DFT results

MgTi3Co4 (R-3m), (01-18) surface | r²SCAN | work function 4.33 eV
CaNb3O6 (Immm) | r²SCAN | bulk modulus 184 GPa
orthorhombic Hg2CdTe2S (Imm2, #44) | r2SCAN+rVV10 | density 7.07 g/cm³ | energy above competing phases 68 meV/atom | cohesive energy 2.12 eV/atom
orthorhombic Dy2O2(CO3) (Cmcm, #63) | HSE | density 7.17 g/cm³ | energy above competing phases -13 meV/atom